- CsKOsO4 (space group I-4): r2SCAN meta-GGA ε(0) 5
- SiO₂ (silicon dioxide) (space group I-42d, #122), under uniaxial strain of +1% in the [110] direction: r2SCAN meta-GGA ε(0) 4; vs lab value: unstrained SiO2 (amorphous): static permittivity 3.9 (298 K)
- Cd₂Mg₂STe₃ (space group Cm, #8), at p = 0.5 GPa: r2SCAN meta-GGA ε(0) 9
- InGaS2Te (space group Cc): r2SCAN meta-GGA ε(0) 8
- K₃SeO₄H (space group P-43m, #215): r2SCAN meta-GGA ε(0) 6
- Al₂CuAsSe₂ (space group I-4m2, #119): DFT (PBEsol) (remark: doubtful) ε(0) 11
- PdCaF₆ (space group Fm-3m, #225), +1% (111) biaxial strain: r2SCAN meta-GGA ε(0) 4
- SrInO6I (space group P312), on the lattice of RaInO6I: r2SCAN meta-GGA ε(0) 14